Crystal	System	Method	Remark	Result
adsorbate-free Si(001)-2×1 with SB steps in the rebonded configuration	reaction BH3(g) → BH2* + H* (dissociative adsorption) at two neighbouring rebonded atoms at a step's foot (bare Si and bare Si), 4.73 nm² surface cell	r²SCAN+rVV10	this method missed its lab check on barriers; no saddle was found; the barrier from the intact adsorbed state is unknown; the steps were kept buckled, though a level form with spins is lower in some methods	activation barrier (from the start of the path) 0.00 eV
hydroxylated α-cristobalite SiO₂(101) with 4.9 single silanols per nm²	reaction O-AlEt2* → O-AlHEt* + CH2=CH2 (β-hydride elimination; following O-H* + AlEt3 → O-AlEt2* + C2H6; the grafted Al is bonded to one O and one OH of the surface), 1.63 nm² surface cell	HSE06-D3(BJ)//r²SCAN+rVV10	not checked against measurements	activation barrier 2.05 eV; reverse barrier (from the adsorbed products) 0.58 eV